| Crystal | Space group | System | Theory | Remark | Result |
|---|---|---|---|---|---|
| WMoRuRh | P4mm | 1 + 1 superlattice | r2SCAN | - | average DOS within approximately ±0.4 eV of the Fermi level 0.722 states/eV per atom |
| Nb<sub>2</sub>Fe | I4/mmm | - | PBEsol+SOC | - | average DOS within approximately ±0.4 eV of the Fermi level 0.939 states/eV per atom; largest atomic spin magnetic moment 1.083 μ_B; maximum absolute local orbital moment 0.034 μ_B |
| BaSr2CaIr4 | Pm | 1 + 1 superlattice | PET-OMAD-S (machine-learned potential) | - | bulk modulus B 65 GPa |
| NaLiTi<sub>2</sub>S<sub>4</sub> | P2/m | 1/1 superlattice | HSE06 | - | formation energy from the elements -1.49 eV/atom |
| PrFeGe3 | I4mm | - | PBEsol | - | V/N 17.6 Å3/atom |
| Y<sub>2</sub>PdAg | Fm-3m | - | r2SCAN | - | average DOS within approximately ±0.4 eV of the Fermi level 0.653 states/eV per atom |
| CrHfN<sub>2</sub> | I4<sub>1</sub>/amd | - | HSE06 | - | calculated bandgap energy 0.00 eV |
| Sc<sub>3</sub>ZnN | Pm-3m | - | PBEsol | - | ν<sub>H</sub> 0.209; longitudinal acoustic velocity (polycrystalline average) 7.188 km s⁻¹; transverse sound velocity v<sub>t</sub> of the polycrystalline aggregate 4.359 km s⁻¹; Debye temperature Θ<sub>D</sub> from the average sound velocity 563.4 K |
| NaAgCdS<sub>2</sub> | P3m1 | - | PBEsol | - | bulk modulus B 38 GPa |
| LaAg<sub>2</sub>AlIn | I4mm | 1/1 superlattice | r2SCAN | - | density ρ 7.169 g/cc; mean nearest-neighbour distance 2.779 angstrom; a 4.624 angstrom; lattice constant c 10.76 angstrom; mean nearest-neighbour (NN) distance of aluminum for a coordination number of 5 2.609 angstrom; mean nearest-neighbour (NN) distance of indium for a coordination number of 5 2.753 angstrom |
| HfZrTa2Ge2 | I4mm | - | LDA | doubtful: it includes the strain energy of another functional's geometry | formation energy from the elements -0.66 eV/atom |
| Ir2Pb3 | P-3m1 | - | HSE06 | doubtful: it relaxed to a cell whose proportions differ from the given one's by over 8% | formation energy from the elements 0.24 eV/atom |